First-principles data

sodium silver rhodium chloride (NaAg2RhCl8) (P-1) was studied in r2SCAN+rVV10, where its mean Bader atomic volume of sodium equals 9.1 Å3, its mean Bader atomic volume of silver equals 17.1 Å3, its mean Bader atomic volume of rhodium equals 13.1 Å3 and its mean Bader atomic volume of chlorine equals 27.4 Å3. Within r2SCAN, the Ba-Mg-Au compound BaMg9Au2 (I4_1/amd) is found to have a mean Bader atomic volume of barium of 31.5 Å3, a mean Bader atomic volume of magnesium of 14.3 Å3 and a mean Bader atomic volume of gold of 59.5 Å3. Within r2SCAN, the Sr-Ir-Pd-Ga compound SrIrPdGa2 (I-4m2) is found to have a mean Bader atomic volume of strontium of 18.2 Å3, a mean Bader atomic volume of iridium of 24.3 Å3, a mean Bader atomic volume of palladium of 20.4 Å3 and a mean Bader atomic volume of gallium of 17.2 Å3. CaPd3As (Imma) was studied in r2SCAN, where its mean Bader atomic volume of calcium equals 13.3 Å3, its mean Bader atomic volume of palladium equals 20.2 Å3 and its mean Bader atomic volume of arsenic equals 19.1 Å3. Within r2SCAN, Pb3Ti2O7 (I4/mmm) is found to have a mean Bader atomic volume of lead of 19.8 Å3, a mean Bader atomic volume of titanium of 6.7 Å3 and a mean Bader atomic volume of oxygen of 12.4 Å3. Within r2SCAN+rVV10, ordered Mg0.25Cd0.75Te (P-43m) is found to have a mean Bader atomic volume of magnesium of 7.6 Å3, a mean Bader atomic volume of cadmium of 24.5 Å3 and a mean Bader atomic volume of tellurium of 48.2 Å3. La2AuAl7 (P4mm) was studied in r2SCAN, where its mean Bader atomic volume of lanthanum equals 23.4 Å3, its mean Bader atomic volume of gold equals 35.2 Å3 and its mean Bader atomic volume of aluminum equals 18.3 Å3. strontium scandate (Fd-3m) was studied in r2SCAN, where its mean Bader atomic volume of strontium equals 18.6 Å3, its mean Bader atomic volume of scandium equals 8.7 Å3 and its mean Bader atomic volume of oxygen equals 15.8 Å3. Within r2SCAN, Cr3MnB4 (Pmm2) is found to have a mean Bader atomic volume of chromium of 8.7 Å3, a mean Bader atomic volume of manganese of 8.8 Å3 and a mean Bader atomic volume of boron of 7.9 Å3. Within r2SCAN, manganese cobalt nickel nitride (MnCo2NiN) (P4/mmm) is found to have a mean Bader atomic volume of manganese of 10.0 Å3, a mean Bader atomic volume of cobalt of 10.7 Å3, a mean Bader atomic volume of nickel of 13.6 Å3 and a mean Bader atomic volume of nitrogen of 8.0 Å3. the Sc-Mg-Pt compound Sc2MgPt2 (P4/mbm) was studied in r2SCAN, where its mean Bader atomic volume of scandium equals 10.9 Å3, its mean Bader atomic volume of magnesium equals 8.9 Å3 and its mean Bader atomic volume of platinum equals 32.3 Å3. C24H24MnN2O8 (P-1) was studied in r2SCAN+rVV10, where its mean Bader atomic volume of nitrogen equals 13.4 Å3, its mean Bader atomic volume of hydrogen equals 4.3 Å3, its mean Bader atomic volume of manganese equals 10.2 Å3, its mean Bader atomic volume of carbon equals 9.6 Å3 and its mean Bader atomic volume of oxygen equals 17.5 Å3.